First-principles data

1. bare tetragonal SrTiO3(001), TiO2-ended, ordered monolayer of the sulfonic acid C8H18O3S (R-SO3H → RSO3* + H*, R = octyl, H* on a surface anion), 4.95 molecules per nm², 3 per cell: optB88-vdW on rev-vdW-DF2 geometries (remark: this kind of calculation missed its lab check; such changes were mostly too negative) coating-induced vacuum level shift without band bending -0.35 eV